DFT results

optB88-vdW//rev-vdW-DF2 predicts that *CCN → *C2 + *N on RuAl(100) (Al-terminated) (remark: the same calculation in rev-vdW-DF2 missed its lab check; a much lower path may exist) has an E$_{a}$ from the adsorbed reactant of 2.40 eV.
RPBE//rev-vdW-DF2 gives the reaction SiF2I* → SiFI* + F* on Si-terminated TaSi2(10-12) an E$_{a}$ from the adsorbed reactant of 0.62 eV.
RPBE//rev-vdW-DF2 gives the reaction CH3CH(CH3)NCHCH3* → CH3CH(CH3)NCCH3* + H* on Si-terminated CoSi2(111) (remark: the barrier may be too low, as DFT didn't follow the whole path; the reactant is unbound in this method, so this means little) an E$_{a}$ from the adsorbed reactant of 0.38 eV.
rev-vdW-DF2 gives BN* → B* + N* on the Si-terminated IrSi(011) surface (b < a < c setting) (remark: this method missed its lab check) an E$_{a}$ from the adsorbed reactant of 2.75 eV.
r2SCAN+rVV10//rev-vdW-DF2 gives the reaction Ru(EtCp)* → Ru(cyclo[C(CH2CH3)CCHCHCH])* + H* on Ru(10-15) (remark: the same calculation in rev-vdW-DF2 missed its lab check; the barrier may be far too high, as the path may not begin at the reactant's lowest pose) an E$_{a}$ from the adsorbed reactant of 1.12 eV.
optB88-vdW//rev-vdW-DF2 predicts that the elementary step CH$_{2}$CHCHC* → CHCHCHC* + H* on the Ru/Si-terminated (110) surface of RuSi in the CsCl structure type (remark: the same calculation in rev-vdW-DF2 missed its lab check) has an E$_{a}$ from the adsorbed reactant of 1.01 eV.
optB88-vdW//rev-vdW-DF2 gives the reaction BHOC(CH3)(CHC(CH3)(O))* → BOC(CH3)(CHC(CH3)(O))* + H* on Ir(211) (remark: the same calculation in rev-vdW-DF2 missed its lab check) an E$_{a}$ from the adsorbed reactant of 0.38 eV.
r2SCAN+rVV10//rev-vdW-DF2 predicts that the SiCl(CH$_{3}$)$_{3}$* fragmentation step giving SiCl(CH$_{3}$)$_{2}$* + CH$_{3}$* on an Mo(110) slab (remark: the same calculation in rev-vdW-DF2 missed its lab check; the path may rise further; only an estimate, as no saddle converged; a reactant or product has no intact minimum; further bonds break past the saddle) has an E$_{a}$ from the adsorbed reactant of 0.42 eV and a transition-state level on the energy profile, with the gas-phase reactant as zero of -0.37 eV.
RPBE//rev-vdW-DF2 predicts that the reaction SiF2I* → SiF2* + I* on Si-terminated MnP-type RhSi(011) (axes b < a < c) (remark: the saddle has no imaginary mode on a rigid slab) has an E$_{a}$ from the adsorbed reactant of 0.01 eV.
optB88-vdW//rev-vdW-DF2 gives dissociation of adsorbed CH$_{3}$OH into adsorbed CH$_{2}$OH and an adsorbed H atom on Ni-terminated δ-Ni$_{2}$Si(100) (axes b < a < c) (remark: the same calculation in rev-vdW-DF2 missed its lab check) an E$_{a}$ from the adsorbed reactant of 1.04 eV and a transition-state level on the energy profile, with the gas-phase reactant as zero of 0.18 eV.
optB88-vdW//rev-vdW-DF2 gives scission of surface-bound CH$_{2}$NH$_{2}$ into surface-bound CH$_{2}$ and NH$_{2}$ on the Al/Ni termination of NiAl(110) (remark: the same calculation in rev-vdW-DF2 missed its lab check) an E$_{a}$ from the adsorbed reactant of 1.15 eV.
RPBE//rev-vdW-DF2 predicts that the reaction CH3CH2CH2CH* → CH3CH2CH2C* + H* on Ni/Si-terminated NiSi(111) has an E$_{a}$ from the adsorbed reactant of 1.22 eV.
optB88-vdW//rev-vdW-DF2 gives the reaction TaH* → Ta* + H* on N-terminated ε-TaN(10-11) (remark: the same calculation in rev-vdW-DF2 missed its lab check) an E$_{a}$ from the adsorbed reactant of 0.67 eV.
rev-vdW-DF2 predicts that the conversion of adsorbed Ti(NH$_{3}$)Br$_{3}$ to adsorbed Ti(HBr)(NH$_{2}$)Br$_{2}$ on the N/Ti-terminated TiN(100) surface (remark: this method missed its lab check; further bonds break past the saddle) has an E$_{a}$ from the adsorbed reactant of 1.84 eV.
optB88-vdW//rev-vdW-DF2 predicts that the elementary step Ti(CH$_{3}$)$_{2}$(ad) → Ti(CH$_{3}$)(ad) + CH$_{3}$(ad) on TiSi(210) terminated by Si atoms (axis order b < c < a) (remark: the same calculation in rev-vdW-DF2 missed its lab check) has an E$_{a}$ from the adsorbed reactant of 1.09 eV.
r2SCAN+rVV10//rev-vdW-DF2 gives the reaction CH3NH2* → CH3* + NH2* on Si-terminated tetragonal WSi2(112) (remark: the same calculation in rev-vdW-DF2 missed its lab check) an E$_{a}$ from the adsorbed reactant of 1.74 eV and a transition-state level on the energy profile, with the gas-phase reactant as zero of 0.29 eV.
RPBE//rev-vdW-DF2 predicts that the formation of MoNBr* and Br* from MoNBr$_{2}$* on the Mo/N-terminated β-Mo$_{2}$N(001) slab (remark: the saddle has no imaginary mode on a rigid slab; an earlier saddle may be higher) has an E$_{a}$ from the adsorbed reactant of 0.46 eV.
RPBE//rev-vdW-DF2 gives Co(CH$_{3}$C(O)CHC(CH$_{2}$)O)* → Co* + CH$_{3}$C(O)CHC(CH$_{2}$)O* on Co/Si-terminated CoSi(100) (remark: DFT didn't follow the whole path) an E$_{a}$ from the adsorbed reactant of 1.16 eV.
r2SCAN+rVV10//rev-vdW-DF2 predicts that the elementary step CHCCCHCHC* → CCHCHCCC* + H* at the Al/Ir-terminated (110) surface of IrAl (remark: the same calculation in rev-vdW-DF2 missed its lab check) has an E$_{a}$ from the adsorbed reactant of 0.91 eV.
rev-vdW-DF2 gives the reaction Al(N(CH3)2)(EtCp)* → Al(EtCp)* + N(CH3)2* on Al/Co-terminated CoAl(110) (remark: this method missed its lab check) an E$_{a}$ from the adsorbed reactant of 0.92 eV.
r2SCAN+rVV10//rev-vdW-DF2 gives the reaction Ti(N(CH3)2)2(C2H5)Cl* → Ti(N(CH3)2)2(C2H4)Cl* + H* on Al-terminated Al3Ti(110) (remark: the same calculation in rev-vdW-DF2 missed its lab check; further bonds break past the saddle) an E$_{a}$ from the adsorbed reactant of 0.57 eV.
optB88-vdW//rev-vdW-DF2 gives the loss of one N atom from adsorbed HCN to the Rh(111) surface, leaving CH* and N* (remark: the same calculation in rev-vdW-DF2 missed its lab check) an E$_{a}$ from the adsorbed reactant of 0.94 eV and a transition-state level on the energy profile, with the gas-phase reactant as zero of -0.48 eV.
RPBE//rev-vdW-DF2 gives the reaction acac* → CH3CCHC(CH3)O* + O* on Al-terminated θ-CuAl2(001) (acac: acetylacetonate) (remark: the surface itself rearranges) an E$_{a}$ from the adsorbed reactant of 0.07 eV.
r2SCAN+rVV10//rev-vdW-DF2 predicts that the elementary step CCCCC* → CCCC* + C* on Mo$_{3}$Si(110) with Si termination (remark: the same calculation in rev-vdW-DF2 missed its lab check; the barrier may be far too high, as the path may not begin at the reactant's lowest pose) has an E$_{a}$ from the adsorbed reactant of 1.58 eV.
rev-vdW-DF2 predicts that the reaction AlCl4* → AlCl3* + Cl* on Al-terminated γ-TiAl(110) (remark: this method missed its lab check) has an E$_{a}$ from the adsorbed reactant of 0.02 eV.
rev-vdW-DF2 gives PH$_{2}$_ads → PH_ads + H_ads on silicon-terminated tetragonal MoSi$_{2}$(112) (remark: this method missed its lab check) an E$_{a}$ from the adsorbed reactant of 0.56 eV.
rev-vdW-DF2 gives H transfer to the surface, SiH$_{2}$OC(CH$_{3}$)(CHC(CH$_{3}$)(O))* → SiHOC(CH$_{3}$)(CHC(CH$_{3}$)(O))* + H*, on Cu(111) (remark: this method missed its lab check) an E$_{a}$ from the adsorbed reactant of 0.31 eV.
rev-vdW-DF2 gives CH$_{2}$C(CH$_{2}$)NCHC* → CH$_{2}$C(CH$_{2}$)N* + CHC* on Si-terminated NiSi$_{2}$(111) (remark: this method missed its lab check) an E$_{a}$ from the adsorbed reactant of 1.46 eV.
r2SCAN+rVV10//rev-vdW-DF2 gives CH$_{3}$CH$_{2}$CH$_{2}$CH* → CH$_{3}$CH$_{2}$CH$_{2}$C* + H* on the Sc/Si-terminated ScSi(010) surface (lattice constants c < a < b) (remark: the same calculation in rev-vdW-DF2 missed its lab check; the program warned about an electronic state) an E$_{a}$ from the adsorbed reactant of 0.93 eV.
optB88-vdW//rev-vdW-DF2 gives the surface reaction Al(Me-amd)(C$_{2}$H$_{5}$)(ads) → Al(Me-amd)(ads) + C$_{2}$H$_{5}$(ads) on Al$_{3}$Sc(111) (Al/Sc termination) (Me-amd: N,N'-dimethylacetamidinate) (remark: the same calculation in rev-vdW-DF2 missed its lab check) an E$_{a}$ from the adsorbed reactant of 1.18 eV.
optB88-vdW//rev-vdW-DF2 predicts that the loss of one F atom from adsorbed SiH$_{3}$F to the W(110) surface, leaving SiH$_{3}$* and F* (remark: the same calculation in rev-vdW-DF2 missed its lab check; it probably has a faster way to split) has an E$_{a}$ from the adsorbed reactant of 0.59 eV and a transition-state level on the energy profile, with the gas-phase reactant as zero of -1.90 eV.